Formula  System  Theory  Remark  log10(k′/s⁻¹), with k′ the pseudo-first-order rate constant at 100 Pa co-reactant and 200 °C  log10(k′/s⁻¹), with k′ the pseudo-first-order rate constant at 100 Pa co-reactant and 300 °C  log10(k′/s⁻¹), with k′ the pseudo-first-order rate constant at 100 Pa co-reactant and 400 °C
gas-phase reaction PCl3 + HF → PFCl2 + HCl  -  transition-state theory on PBE0-D3(BJ)  not checked against measurements; the barrier from the reactants' complex may be much higher  -11.7  -9.1  -7.2
gas-phase reaction AsH3 + HF → AsH2F + H2  -  transition-state theory on r²SCAN-D4//PBE0-D3(BJ)  not checked against measurements; the barrier from the reactants' complex may be much higher  -18.8  -14.8  -11.9
the gas-phase reaction SiHMe3 + H2O → SiMe3(OH) + H2  -  transition-state theory on ωB97M-V//PBE0-D3(BJ)  not checked against measurements; the barrier from the reactants' complex may be much higher  -14.3  -11.3  -9.2
gas-phase reaction TiBr4 + SiH4 → TiHBr3 + SiH3Br  -  transition-state theory on ωB97M(2)//PBE0-D3(BJ)  not checked against measurements  -10.8  -8.3  -6.5
the gas-phase reaction TiCp(OMe)3 + HF → TiF(OMe)3 + CpH  -  transition-state theory on ωB97M-V//PBE0-D3(BJ)  not checked against measurements; the barrier from the reactants' complex may be much higher  -3.1  -2.1  -1.3
gas-phase reaction OsCp2 + NH3 → OsCp(NH2) + CpH  -  transition-state theory on ωB97M-V//PBE0-D3(BJ)  not checked against measurements; the saddle lies below the separated products; the barrier from the reactants' complex may be much higher  -22.6  -17.8  -14.6
the gas-phase reaction Ga(NMe2)3 + NH3 → Ga(NH2)(NMe2)2 + HNMe2  -  transition-state theory on r²SCAN-D4//PBE0-D3(BJ)  not checked against measurements; the saddle lies below the separated products; the barrier from the reactants' complex may be much higher  3.6  3.4  3.3
gas-phase reaction MoCpEt(CO)3 + H2 → MoCpH(CO)3 + C2H6  -  transition-state theory on CCSD(T)//PBE0-D3(BJ)  not checked against measurements; oxidative addition wasn't searched  -17.3  -13.5  -10.8
the gas-phase reaction TiCp2Me2 + H2 → TiCpHMe2 + CpH  -  transition-state theory on PBE0-D3(BJ)  not checked against measurements  -16.6  -12.9  -10.2
gas-phase reaction Si2H6 + HF → SiH2(SiH3)F + H2  -  transition-state theory on ωB97M-V//PBE0-D3(BJ)  not checked against measurements; the barrier from the reactants' complex may be much higher  -10.4  -7.9  -6.1
the gas-phase reaction Pd(iPr-amd)2 + H2O → Pd(OH)(iPr-amd) + HiPr-amd  iPr-amd: N,N'-diisopropylacetamidinato  transition-state theory on r²SCAN-D4//PBE0-D3(BJ)  not checked against measurements; the saddle lies below the separated products; the barrier from the reactants' complex may be much higher  -0.5  0.1  0.4
the gas-phase reaction SiEt4 + HF → SiEt3F + C2H6  -  transition-state theory on ωB97M(2)//PBE0-D3(BJ)  not checked against measurements; the barrier from the reactants' complex may be much higher  -14.1  -11.1  -9.0